When ZrMoN in P3m1 is calculated with r2SCAN meta-GGA, the lowest optical phonon at the zone centre (negative if imaginary) is 147.8 cm⁻¹.